Q: What does DFT-r2SCAN give for the lanthanum platinum bromide LaPtBr (P2$_{1}$3, cubic)?
A: The E$_{form}$ is -1.34 eV atom⁻¹.

Task: estimate the r2SCANh result for InSbTe$_{3}$ (R3m, rhombohedral).
Answer: atomic volume 33.3 Å^3/atom